Simulation summary

| Formula | Space group | Theory | Colour parameter L* | CIELAB red-green coordinate a* | b* value | CIELAB chroma C* |
|---|---|---|---|---|---|---|
| tetragonal NiSrGe2Si | I4mm | r²SCAN | 76 | -1 | -3 | 3 |